We ran DFT (r2SCAN) on a nanosheet of orthorhombic tin zinc oxide (Sn<sub>2</sub>ZnO<sub>3</sub>) in Pmn2<sub>1</sub> (1 monolayer) and found that its ionization potential is 5.49 eV. We ran DFT (r2SCAN) on a (100)-oriented surface of orthorhombic magnesium mercury sulfide (MgHg<sub>2</sub>S<sub>3</sub>) in Cmc2<sub>1</sub> (12.3 Å thick film) and found that its ionization potential is 6.21 eV. When a (11-20)-oriented surface of trigonal rubidium sodium iridium chloride (Rb<sub>2</sub>NaIrCl<sub>6</sub>) in P-3m1 (14.0 Å thick film) is calculated with hybrid DFT (HSE06), the ionization potential is 6.35 eV. We ran hybrid DFT (HSE06) on a (110) film of SrTiF6 (about 9 Å thick (on the ordered crystal's own axes)) and found that its ionization potential is 9.54 eV. When a nanosheet of trigonal PoBiBr in P3m1 (1 monolayer) is calculated with MS0 (remark: doubtful), the ionization potential is 5.34 eV. We ran DFT (PBEsol) on the (11-20) surface of MgAs2O6 in P-31m (7.2 Å film) and found that its ionization potential is 7.60 eV. When a thin (100)-oriented layer of calcium magnesium antimonide (CaMgSb<sub>2</sub>) (~9 Å slab cut parallel to {100} of the tetragonal parent structure, with Zn occupying the outermost Mg sites) is calculated with DFT (PBEsol), the ionization potential is 4.20 eV. When a (110)-oriented surface of monoclinic La<sub>2</sub>NSeF in C2/m (15.1 Å thick film) is calculated with DFT (PBEsol), the ionization potential is 4.38 eV. We ran r2SCAN+rVV10 on a nanosheet of monoclinic ordered GeS<sub>0.25</sub>Se<sub>0.75</sub> in P2<sub>1</sub>/m (thickness of 2 layers) and found that its ionization potential is 5.04 eV. We ran HISS+SOC on the (001) surface of PbVO3Cl in Pnma (10.7 Å film) and found that its ionization potential is 8.44 eV. We ran r2SCAN+D3(BJ) on a (110)-oriented surface of orthorhombic francium selenide (Fr<sub>2</sub>Se<sub>3</sub>) in Cmc2<sub>1</sub> (19.5 Å thick film) and found that its ionization potential is 3.79 eV. When a (100)-oriented surface of orthorhombic ordered Mg<sub>0.4</sub>Cd<sub>0.6</sub>S in Imm2 (8.1 Å thick film) is calculated with DFT-LDA, the ionization potential is 6.39 eV. When a sheet of aluminum chloride in No. 148 (3 layers) is calculated with HLE17, the ionization potential is 9.81 eV. When a (11-20)-oriented surface of wurtzite CuH (4.2 Å thick film) is calculated with rSCAN, the ionization potential is 4.78 eV. When the (110) surface of TlCuZrSe3 in Cmcm (3.7 Å film) is calculated with DFT (r2SCAN), the ionization potential is 4.60 eV. We ran DFT (PBEsol) on a (100)-oriented surface of orthorhombic sodium platinum selenide (Na<sub>2</sub>PtSe<sub>2</sub>) in Cmc2<sub>1</sub> (3.7 Å thick film) and found that its ionization potential is 4.10 eV.